Simulation summary

Na$_3$SbS$_4$ (space group I-43m, no. 217); PBEsol; lowest zone-center optical phonon frequency (negative if imaginary) 53.96 cm^-1
Mo$_2$N (space group P6$_3$/mmc, no. 194); r2SCAN; lowest zone-center optical phonon frequency (negative if imaginary) -25.98 cm^-1
Rh$_2$CuAl (space group I4/mmm, no. 139), in the Pt$_2$CuAl lattice; PET-OMat-S (machine-learned potential); lowest zone-center optical phonon frequency (negative if imaginary) 91.90 cm^-1
ordered Hf$_{0.5}$Zr$_{0.5}$S$_{0.75}$Se$_{1.25}$ (space group P3m1, no. 156), (0001) in-plane biaxial strain of -1.5%; r²SCAN+D3(BJ); lowest zone-center optical phonon frequency (negative if imaginary) 15.74 cm^-1
ordered Ga$_{0.75}$Al$_{0.25}$As$_{0.5}$Sb$_{0.5}$ (space group R3m, no. 160), uniaxial ε_[1-100] = +2%, ε$_⊥$ = 0; r2SCAN; lowest zone-center optical phonon frequency (negative if imaginary) 42.43 cm^-1
Pb4HgSTe4 (space group R3m); PBEsol; lowest zone-center optical phonon frequency (negative if imaginary) 30.52 cm^-1
SiBr$_2$Cl (space group C2/m, no. 12), P = 0.5 GPa; r²SCAN+D3(BJ); lowest zone-center optical phonon frequency (negative if imaginary) 26.01 cm^-1
Ti$_2$NiAg (space group Fm-3m, no. 225); PET-OMat-S (machine-learned potential); lowest zone-center optical phonon frequency (negative if imaginary) 54.32 cm^-1
RbKAgRhH6 (space group P3m1); PET-OMAD-S (machine-learned potential); lowest zone-center optical phonon frequency (negative if imaginary) 24.51 cm^-1
ordered Ga$_{0.2}$Al$_{0.8}$P$_{0.4}$As$_{0.6}$ (space group I-4m2, no. 119); GFN1-xTB (tight binding); lowest zone-center optical phonon frequency (negative if imaginary) 55.84 cm^-1
Hf2VSi2Ge (space group Cmmm), on the lattice of Ti2VSi2Ge; r2SCAN; lowest zone-center optical phonon frequency (negative if imaginary) 53.60 cm^-1
HfZrIn (space group P4/nmm, no. 129); HSE06; lowest zone-center optical phonon frequency (negative if imaginary) 73.03 cm^-1